Computed values

| crystal | symmetry | case | method | remark | result | experiment |
|---|---|---|---|---|---|---|
| LiNbS2 | P-6m2 | -1.5% biaxial strain in the (0001) plane, other dimensions held | PBE | - | density of states within about 0.4 eV of the Fermi level 0.325 states/eV per atom; energy relative to the unstrained cell 4.547 meV/atom; mean in-plane stress, positive in tension -3.006 GPa | - |
| PdSe2 | Pa-3 | -1.5% biaxial strain in the (111) plane | PW91 | - | density of states within about 0.4 eV of the Fermi level 0.563 states/eV per atom | - |
| orthorhombic Mo3WO8 | No. 65 | - | RPBE | - | density of states within about 0.4 eV of the Fermi level 0.326 states/eV per atom | - |
| trigonal CrNb4TaN6 | No. 156 | - | PBEsol | - | density of states within about 0.4 eV of the Fermi level 0.303 states/eV per atom | - |
| rhombohedral FePd | No. 166 | - | PBE | not the ground state | density of states within about 0.4 eV of the Fermi level 1.148 states/eV per atom; largest spin moment on one atom 2.530 μB | FePd (CuAuI type, P4/mmm): ordered moment 2.85 μB (for Fe) |
| trigonal In4Cu7Pd | No. 164 | - | PBEsol | - | density of states within about 0.4 eV of the Fermi level 0.232 states/eV per atom | - |
| Ta2NbCo9 | P4/mmm | +1.5% uniaxial strain along [110] | LDA | - | density of states within about 0.4 eV of the Fermi level 1.060 states/eV per atom; energy relative to the unstrained cell 3.195 meV/atom; uniaxial stress, positive in tension 5.957 GPa | - |
| MnFePtNi | Pmmm | - | LDA | - | density of states within about 0.4 eV of the Fermi level 0.973 states/eV per atom; largest spin moment on one atom 3.040 μB | - |
| hexagonal RuAg | No. 187 | - | PBEsol | - | density of states within about 0.4 eV of the Fermi level 1.322 states/eV per atom | - |
| monoclinic Ni2PdCoSi8 | No. 8 | - | PBEsol | - | density of states within about 0.4 eV of the Fermi level 0.221 states/eV per atom | - |
| rhombohedral W2VN3 | No. 155 | R32 ordering, 42% unlike pairs | r2SCAN | - | density of states within about 0.4 eV of the Fermi level 0.471 states/eV per atom | - |
| CdGeAs2 | Amm2 | +1% biaxial strain in the (001) plane | r2SCAN | - | density of states within about 0.4 eV of the Fermi level 0.269 states/eV per atom | - |
| Al4ZrC4 | P-3m1 | -1% uniaxial strain along [1-100] | PBE | - | density of states within about 0.4 eV of the Fermi level 0.120 states/eV per atom; energy relative to the unstrained cell 1.106 meV/atom; uniaxial stress, positive in tension -2.986 GPa | - |
| Hf3ZrNb2N6 | P-3m1 | - | r2SCAN | - | density of states within about 0.4 eV of the Fermi level 0.325 states/eV per atom | - |
| cubic Ru3NiSi8 | No. 221 | constrained to the Co3NiSi8 lattice | PBEsol | - | density of states within about 0.4 eV of the Fermi level 0.370 states/eV per atom | - |
| rhombohedral SnMn3N | No. 166 | biaxial ε∥ = +2.4%, (0001) plane | PBE | - | density of states within about 0.4 eV of the Fermi level 0.662 states/eV per atom; largest spin moment on one atom 2.465 μB; energy relative to the unstrained cell 10.65 meV/atom; mean in-plane stress, positive in tension 5.447 GPa | unstrained SnMn3N (T1 tetragonal (c/a > 1)): ordered moment 3.5 μB (for Mn, Mn(III) site, approximate, preliminary data, neutron diffraction) |
| trigonal Co8Ta3Ti | No. 156 | under uniaxial strain of +1.5% in the [0001] direction | PBE | - | density of states within about 0.4 eV of the Fermi level 1.376 states/eV per atom | - |
| cubic elemental tin | No. 221 | at 0.5 GPa | LDA | - | density of states within about 0.4 eV of the Fermi level 0.550 states/eV per atom | - |
| monoclinic NbVSe4 | No. 14 | without spin polarization | r2SCAN | - | density of states within about 0.4 eV of the Fermi level 0.762 states/eV per atom | - |
| rhombohedral Mn3VO8 | No. 166 | uniaxial strain ∥ [11-20]: +2.25%, transverse dimensions constant | PBE+D3(BJ) | - | density of states within about 0.4 eV of the Fermi level 0.295 states/eV per atom; largest spin moment on one atom 2.915 μB; energy relative to the unstrained cell 4.922 meV/atom; uniaxial stress, positive in tension 6.816 GPa | - |
| monoclinic NiNb7Si8 | No. 6 | - | rSCAN | - | density of states within about 0.4 eV of the Fermi level 0.439 states/eV per atom | - |
| trigonal Si3C2Ge | No. 156 | at 6 GPa | PBE | - | density of states within about 0.4 eV of the Fermi level 0.176 states/eV per atom | - |
| monoclinic Ni8GeSi3 | No. 6 | under uniaxial strain of -3.6% in the [001] direction | r2SCAN | - | density of states within about 0.4 eV of the Fermi level 0.384 states/eV per atom | - |
| monoclinic Ti2WHfO8 | No. 6 | - | PBEsol | doubtful | density of states within about 0.4 eV of the Fermi level 0.417 states/eV per atom | - |